{"compound": "CaCoO3", "space_group": "P-1", "method": "HSE06", "calculated band gap [eV]": 2.81}